First-principles data

Crystal; Symmetry; Case; Functional; Remark; Result; measured
HfCa₂O₄; Pbca, #61; -; r2SCAN; -; "shear elastic modulus 67 GPa; Young's modulus of elasticity 173 GPa"; -
Y3ThGe3; R3c; compare: mixture; RPBE against the same mixture relaxed again; -; RPBE reaction energy for formation from the competing phases 36 meV per atom; -
AgCu3TiTe4; P-43m; -; r²SCANh; -; magnetic moment 0.0 μB/atom; -
AlLiC; R3̄m, #166; (0001) surface plane; r²SCAN+rVV10; -; surface formation energy 0.6 J m-2; -
MgSe (magnesium selenide); P4/nmm, #129; -; HSE06; -; calculated band-gap energy 3.0 eV; MgSe (zincblende, F-43m): band gap 4.0 eV
AgIrLa₂; P2₁/m, #11; -; r2SCAN; -; "ρ_calc 9.01 g/cm³; decomposition energy (negative if stable) 28 meV per atom; cohesive energy 5.05 eV atom⁻¹; density of states at the Fermi energy 0.72 per eV per atom"; -
Ti3Ge; I-4; (101) surface; r2SCAN; -; surface formation energy 1.9 J m-2; -
Al₅InZn₃Se₁₂; C2, #5; -; r²SCAN+rVV10; -; magnetic moment 0.0 μB/atom; -
ScLiTe₂; P3̄m1, #164; -; r2SCAN; -; bulk modulus K 37 GPa; -
AuPt₅Ni₂₆Ge₂₉Si₂B; Pm, #6; (011) surface plane; PET-MAD, on structures that it relaxed and DFT didn't; on the Ge7B side of (011), O next to B, H to Pt; "energy barrier for H₂O(ads) dissociation from a machine learning force field (MLFF), with structures optimised by the same model 0.34 eV; H₂O dissociation TS energy from a machine-learning potential on structures it optimized -0.05 eV"; -
Mo₃S₇Br₄; R3̄m, #166; -; HSE06; -; calculated band-gap energy 2.9 eV; -
PdGaGeIr₂SiTe₃; P2₁/c, #14; -; rev-vdW-DF2; -; calculated smallest direct gap 0.46 eV; -
RaHfS3; I4/mcm; -; r²SCAN+rVV10; -; E_form -2.1 eV atom⁻¹; -
TlIn₂O₆H₃; Pnma, #62; -; HSE06+D3; -; "calculated smallest direct gap 2.88 eV; calculated band gap in the presence of spin-orbit coupling 2.88 eV; ρ_calc 6.97 g/cm³; decomposition energy (negative if stable) 9 meV per atom"; -
VMgSi₂O₆; P2₁/c, #14; -; r²SCAN+U; -; "ρ_calc 3.53 g/cm³; decomposition energy (negative if stable) 14 meV per atom"; -
BiSr₄Li₂AsTe₂; Pmmn, #59; V_Te⁰; r²SCAN+rVV10; -; change in net magnetic moment per vacancy 0.00 μ_B; -
Zn₂Cu₆Os₆Ru₃NiH₂; P3m1, #156; -; r2SCAN; -; volume per atom 12 Å3/atom; -
Sc2GaAlO6; P31m; -; HSE06+D3; -; calculated band-gap energy 5.5 eV; -
Nb₇GaO₁₂; P1, #1; -; r2SCAN; -; bulk modulus K 222 GPa; -
V₆Al₄MgLiO₁₆; R3m, #160; -; r2SCAN; -; volume per atom 10 Å3/atom; -
Pt₇Ni₂; P3̄1m, #162; -; r2SCAN; -; "ρ_calc 18.79 g/cm³; decomposition energy (negative if stable) 1 meV per atom; cohesive energy 5.55 eV atom⁻¹; density of states at the Fermi energy 0.65 per eV per atom"; -
Sc11Hg4B20; P-6m2; -; r2SCAN; -; E_form -0.8 eV atom⁻¹; -
Pd₂₀Mg₃Si₆; I4/mmm, #139; (001) surface plane; r2SCAN; on the Pd side of (001), next to Pd; "r2SCAN E_act for H₂_ads dissociation 0.10 eV; EFS(H₂ dissociation, adjacent fragments, r²SCAN) -0.71 eV; r2SCAN TS energy for H₂ dissociation relative to the gas-phase molecule and clean surface -0.08 eV"; -
In4GeS3; I4/mmm; -; r2SCAN; -; "shear elastic modulus 34 GPa; Young's modulus of elasticity 88 GPa"; -
GaMoB; Cmcm, #63; (010) surface plane; r2SCAN; -; surface formation energy 1.6 J m-2; -
FeCoAs; P-62m; -; r2SCAN; -; "shear elastic modulus 74 GPa; Young's modulus of elasticity 193 GPa"; -
GaNi₃Mn₂; P6₃/mmc, #194; (101̄1) surface plane; r2SCAN; -; surface formation energy 2.0 J m-2; -
Be₂Mo; Fd3̄m, #227; (100) surface plane; PBEsol; -; workfunction 4.2 eV; -
Be₃HgTe₄; P4̄m2, #115; -; G₀W₀@r²SCAN (with r²SCAN's spin-orbit coupling added); -; "calculated smallest direct gap from G0W0 with spin-orbit coupling 1.60 eV; calculated difference between the direct and fundamental band gaps (G0W0+SOC) 0.00 eV"; -
PaLi₂Br₆; P3̄1m, #162; -; r²SCAN+rVV10; -; E_form -1.7 eV atom⁻¹; -
Ba₂(SO₄)₂·H₂O; P2₁/m, #11; -; HSE06; -; calculated band-gap energy 7.4 eV; -
ScTiSb; I4/mmm; -; r²SCAN+rVV10; -; "ρ_calc 5.70 g/cm³; decomposition energy (negative if stable) 12 meV per atom; cohesive energy 4.80 eV atom⁻¹; density of states at the Fermi energy 0.55 per eV per atom"; -